DFT results

With HSE06 on r²SCAN geometries, we obtain for an O atom (neighbours Ga at 1.90 Å (which has 4 O), Ga at 1.92 Å (4 O), Ga at 2.12 Å (4 O), Zn at 2.38 Å (5 O); 1.84 Å from the defect) at an O vacancy (charge +1; the missing O was bonded to 1 Ga and 2 Zn; nearest metals Ga at 1.6 Å, Zn at 1.6 Å, Zn at 2.5 Å, Ga at 3.3 Å and Ga at 3.3 Å) in Ga-Zn-O in the amorphous phase (Ga:Zn at. ratio 1:1) (remark: not checked against measurements; a learned potential made the glass; this form is never the stable one in HSE06) an isotropic ¹⁷O hyperfine coupling of -100 MHz, a principal ¹⁷O hyperfine value (smallest in size) of -85.0 MHz, a principal ¹⁷O hyperfine value (middle in size) of -85.0 MHz and a principal ¹⁷O hyperfine value (largest in size) of -131 MHz.